Compound & Space group & System & Method & Remark & Result \\
\hline
(1 0 0)-oriented Ca2PtO4 surface & Pbam, orthorhombic & 14.3 Å thick layer & SCAN+rVV10 & - & valence band maximum below the vacuum level 4.43 eV \\
Ta4WRu & P4/mmm & - & r²SCAN & - & density of electronic states g(E) within roughly 0.2 eV on either side of the Fermi level 0.482 states/eV per atom \\
Y2Ir3Rh & R-3m, rhombohedral & - & r²SCAN & - & elastic stiffness coefficient c33 327.7 GPa; elastic stiffness coefficient c44 77.82 GPa; polycrystalline Poisson's ratio ν (Hill average) 0.316; polycrystalline longitudinal sound velocity 4.851 km s⁻¹; transverse acoustic velocity v_T in polycrystalline form 2.516 km s⁻¹; elastic Debye temperature θ_D 321.3 K \\
MgLaPt2Al2 & P-3m1 & - & PBEsol & - & density of electronic states g(E) within roughly 0.4 eV on either side of the Fermi level 0.582 states/eV per atom \\
Ca2NiAgC & P4/mmm & Li substituting for Ni, 12.5% Li & r²SCAN & - & unit cell dimension a 5.143 Å; unit cell dimension c 3.644 Å; average nearest-neighbor distance at the 2-coordinate dopant site 1.982 Å; lattice volume change on a per-atom basis 0.977 % \\
(1 1 0)-oriented LaIr2Al3 surface & Cmcm, orthorhombic & 6.2 Å thick layer & r²SCAN & - & surface energy σ 1.62 J/m^2 \\
Cd4Al3GaBi4Te4 & R3m & - & r²SCAN & - & heat of formation -0.28 eV atom⁻¹ \\
Au12Cu3Zn & P4/mmm & - & optPBE-vdW & - & density of electronic states g(E) within roughly 0.4 eV on either side of the Fermi level 0.294 states/eV per atom \\
CdZnS2 & Pmm2 & neutral Cd vacancy (site 2 of 2), 24-atom cell, from the pure elements & LDA & doubtful: it includes the strain energy of another functional's geometry & energy of formation 4.17 eV \\
FeCo2Ga & Fm-3m & Cu substituting for Fe, 1 in 8 & r²SCAN & - & density of electronic states g(E) within roughly 0.4 eV on either side of the Fermi level 0.510 states/eV per atom; DOS spin polarization near E_F -29.85 %; M_tot per cell 39.28 Bohr magnetons; largest local spin magnetic moment μ_spin 2.981 Bohr magnetons \\
TaRu2RhAl2 & P4mm, tetragonal & - & rMS-RPBEl & - & density of electronic states g(E) within roughly 0.4 eV on either side of the Fermi level 0.408 states/eV per atom \\
β-KSiH3 & Pnma & Ga substituting for Si, 1 in 8 & PBEsol & - & M_tot per cell 1 Bohr magnetons; largest local spin magnetic moment μ_spin 0.044 Bohr magnetons \\
(11-20)-oriented SrAuAs surface & P-6m2, hexagonal & 4.4 Å thick layer & HSE12s & doubtful: this k-mesh is coarse for a metal & valence band maximum below the vacuum level 3.34 eV \\
CoCuCrS4 & P222 & - & r2SCAN+rVV10 & doubtful & K_0 29 GPa \\
(10-11)-oriented MgZn2N2 surface & P-3m1, trigonal & 10.2 Å thick layer & HSEsol & - & computed minimum vertical band gap 1.217 eV \\
Ag2CrGaF8 & Cmmm, orthorhombic & - & PBEsol & - & electron effective mass m* 0.57 m₀ \\